1. unpassivated Si(111) surface in the 2×2 adatom–rest-atom structure, Cl atom (bonded to Hf, and to Si of the surface) of intact adsorbed HfCl4, coverage 0.65 per nm²: PBEsol ΔSCF on r2SCAN+rVV10 geometries (remark: its lab check passed, but had no case like this; the real surface's full reconstruction is left out; partly dissociated, with a bond stretched by over 18%; at best metastable, as a reacted form is lower) Cl 2p3/2 BE (vs. E_vac of the adsorbate-free surface, one-point calibration to experiment) 204.11 eV
2. H-covered 4H-SiC(0001), reaction SiH2(g) + H* → SiH3* (insertion in a surface bond) at a surface Si atom, 0.98 nm² cell: rev-vdW-DF2//r2SCAN+rVV10 (remark: not checked against measurements; a structure isn't fully relaxed) E(product, best site found) − E(separated reactants) -2.43 eV
3. the gas-phase dissociation TePhCl⁺ → TeCl + Ph⁺: ωB97M-V//ωB97X-D3(BJ) (remark: not checked against measurements) reaction energy for dissociation at 0 K 2.82 eV
4. cubic RuSi in Pm-3m, no. 221, nickel diffusion by exchange with a vacancy, on Ru's site, paired with a vacancy of Ru, rich limits set by the pure elements or spontaneous vacancies, ignoring other compounds: RPBE on r2SCAN geometries (remark: the same calculation in r2SCAN missed its lab check; an upper bound; diffusion in real samples may be far faster) diffusion activation energy at the equilibrium vacancy concentration under Ru-rich conditions 4.19 eV, diffusion activation energy at the equilibrium vacancy concentration under Si-rich conditions 3.72 eV
5. neutral Al–O bond hydrolysis in Al(OH)F(H2O)–OAl(OH)2(H2O) (Al2O3 cluster model) in water, 3 further explicit waters, in pure water, hydrolysis: ωB97M-V/SMD//B3LYP-D4 (remark: this method missed its lab check; the change with temperature is unreliable; the metal has fewer neighbors than in many solids, so may react far more easily than its film; the metal may hold too few waters; ωB97M-V's barriers on metals are below measured ones; forms with a further bridge, which can be much lower, were left out) Gibbs free energy barrier at 80 °C (largest rise from the reactants or any preceding minimum) 47.2 kJ/mol, log10 of the Eyring rate constant per bond (s⁻¹) in pure water at 80 °C 5.9, Gibbs free energy barrier at 160 °C (largest rise from the reactants or any preceding minimum) 49.0 kJ/mol, log10 of the Eyring rate constant per bond (s⁻¹) in pure water at 160 °C 7.0
6. bare β-Si3N4(0001), reaction Ti(NMe2)3* → Ti(NMe2)2* + NMe2* (further dissociation; following Ti(NMe2)4 → Ti(NMe2)3* + NMe2*; the grafted Ti is bonded to three N of the surface), 1.50 nm² cell: transition-state theory on rev-vdW-DF2//r2SCAN+rVV10 (remark: not checked against measurements; the saddle may be that of another motion) base-10 logarithm of the first-order rate constant in s⁻¹ from the initial state at 100 °C 5.0, base-10 logarithm of the first-order rate constant in s⁻¹ from the initial state at 200 °C 6.7, base-10 logarithm of the first-order rate constant in s⁻¹ from the initial state at 300 °C 7.8, base-10 logarithm of the first-order rate constant in s⁻¹ from the initial state at 400 °C 8.6
7. α-cristobalite SiO2(101) with a single-silanol density of 4.9 nm⁻², band of the Si-O stretch of OH bonded to Hf and Si (one mode per cell) at the reacting site before the step O-HfBr3* + H → O-HfBr2* + HBr (earlier: HfBr4 binds at O-H and loses Br as HBr), 1.6 nm² cell: rev-vdW-DF2 (remark: not checked against measurements; less sure, as it couples to atoms that were held) IR intensity per cell from the dynamic dipole normal to the surface 39 km/mol
8. wet chemical oxidation of the Si-Si bond in silicon (cluster model SiH2(OH)-SiH3) by aqueous ClO⁻, 3 further explicit waters, etchant at 1 mol/L, one-step oxidation: ωB97M-V/SMD//B3LYP-D4 (remark: this method missed its lab check; only the oxidant's O transfer was searched, and its Cl transfer may be much faster) electronic part (gas phase) of the Gibbs activation barrier at 25 °C -83.9 kJ/mol, contribution of implicit solvation to the free energy of activation at 25 °C 52.2 kJ/mol, ZPE contribution to ΔG‡ at 25 °C 13.0 kJ/mol, thermal enthalpy contribution to ΔG‡ at 25 °C -2.9 kJ/mol, entropy correction (-TΔS) to the Gibbs activation energy at 25 °C 58.6 kJ/mol